DFT results

We ran LAK on r2SCAN geometries on an O atom (bonded to 1 In and 3 Zn at 1.95 to 2.19 Å) in amorphous In-Zn-O with In:Zn = 1:3 (no defects, quench #1) (remark: such values missed their lab check; a learned potential made the glass) and found that its quadrupole coupling C_Q of ¹⁷O is 2.95 MHz. When cleavage on the (110) plane of AuAl2 (Fm-3m) (fluorite-type structure, cut between atomic planes 2.12 Å apart, with Au and Al outermost on both sides) is calculated with r2SCAN, the rigid separation energy (at a rigid opening of 0.15 Å) is 0.074 J/m², the rigid separation energy (at a rigid opening of 0.3 Å) is 0.263 J/m², the rigid separation energy (at a rigid opening of 0.45 Å) is 0.515 J/m², the rigid separation energy (at a rigid opening of 0.6 Å) is 0.792 J/m², the rigid separation energy (at a rigid opening of 0.8 Å) is 1.163 J/m² and the rigid separation energy (at a rigid opening of 1.05 Å) is 1.589 J/m². We ran r2SCAN on HSE06 geometries on a germanium-for-nitrogen substitution ($\mathrm{Ge_{N}}$) in aluminum nitride AlN (charge +1, spin 1, about Cs symmetry, nucleus: Ge with 4 Al at 2.28 to 2.42 Å, part of the defect and with the most spin) (remark: the isotropic part lacks core polarization) and found that its isotropic ⁷³Ge hyperfine coupling a is 11.9 MHz and its axial ⁷³Ge hyperfine coupling b (A∥ = a + 2b) is 16.5 MHz. We ran rev-vdW-DF2 on a (102) slab of platinum silicide PtSi (Pnma) (outer planes as cut: Pt/Pt/Si/Pt at depths of 0.0/0.6/1.2/1.3 Å, axes: 5.7 × 3.6 × 6.0 Å) (remark: not checked against measurements) and found that its work function is 4.9 eV. Experimentally, PtSi (Pnma) has a work function of 5.4 eV (approximate mid-value of reported values). When N on O's site in amorphous InGaZnO4 (at an O site originally bonded to Zn at 1.97 Å, Ga at 2.01 Å, In at 2.11 Å, In at 2.54 Å) is calculated with HSE06 (relaxed in HSE06) (remark: a learned potential made the glass; not checked against measurements, and a related check on crystals missed; one site in one model), the transition level below conduction band (+1/0) is 0.99 eV, the transition level below conduction band (0/-1) is 0.78 eV, the transition level above valence band (+1/-1) is 1.63 eV, the transition level above valence band (+1/0) is 1.52 eV and the transition level above valence band (0/-1) is 1.73 eV. When the reaction cyclo[CH2CH2CH2CH2CH2]* → cyclo[CH2CH2CH2CH2CH]* + H* on Si-terminated C49-TiSi2(021) (axes a < c < b) is calculated with rev-vdW-DF2, the C-H distance in the transition state (breaking bond) is 1.63 Å, the magnitude of the transition state's imaginary frequency (rigid slab) is 1077 cm-1, the net Bader charge on the adsorbate in the transition state is -0.43 e and the zero-point correction to the forward barrier is -0.17 eV. When the reaction O-[C3H9Si]* + HfCl4 → O-HfCl3* + [C3H9Si]Cl at a full inhibitor layer of (dimethylamino)trimethylsilane (bound by SiMe3(NMe2) + H* → SiC3H9* + C2H7N; 2.5 per nm²) on OH-terminated amorphous HfO$_{2}$ (6.7 OH nm⁻²) (1.19 nm² supercell, gas pressure 10 Pa) is calculated with transition-state theory on r2SCAN+rVV10 (remark: not checked against measurements; one patch of a glass that a learned potential made; with estimated vibrations), the log10 of the prefactor of the reaction from the adsorbed state in s⁻¹ (250 °C) is 13.5 and the log10 of the rate constant of the reaction from the adsorbed state in s⁻¹ (250 °C) is 1.5. We ran harmonic transition-state theory on RPBE//rev-vdW-DF2 on scission of surface-bound Mo(C$_{2}$H$_{5}$)I$_{3}$ into surface-bound MoI$_{3}$ and C$_{2}$H$_{5}$ on Mo(110) (remark: a bond is so stretched that an adsorbate may be little more than its pieces; the barrier may be too low, as DFT didn't follow the whole path) and found that its log10 of the backward rate constant in s⁻¹ (300 °C, per site at unit coverages) is 5.7.